First-principles data

* ordered PdSbTe0.75Se0.25 (R3): GGA-PBE (remark: doubtful: it includes the strain energy of another functional's geometry) energy of mixing from PdSbSe and PdSbTe in the P213 structure 8.628 meV/atom